DFT results

the sodium calcium lanthanum bromide NaCaLaBr6 in P3 (-2.25% biaxial strain parallel to (11-20)) was studied in HSE06+BSE (remark: doubtful), where its binding energy of the lowest zero-momentum exciton equals 0.887 eV, its energy of the first bright exciton equals 4.132 eV and its n(589 nm) with excitonic effects equals 2.157.

Within G0W0+BSE, Rb2H2S in C2/c is found to have a binding energy of the lowest zero-momentum exciton of 0.906 eV, an energy of the first bright exciton of 4.729 eV and a n(589 nm) with excitonic effects of 1.902.